{"formula": "RhH2", "sg": "Fm-3m", "xc": "r2SCAN meta-GGA", "magnetization M [Bohr magnetons per atom]": 0.0}
{"formula": "Na2Li2Cu4S5", "sg": "I-4m2", "xc": "r2SCAN+rVV10", "magnetization M [Bohr magnetons per atom]": 0.0}
{"formula": "Ta2SbS4", "sg": "R3m", "xc": "r2SCAN meta-GGA", "magnetization M [Bohr magnetons per atom]": 0.0}
{"formula": "MgSO4", "sg": "Cmcm", "xc": "r2SCAN meta-GGA", "magnetization M [Bohr magnetons per atom]": 0.0}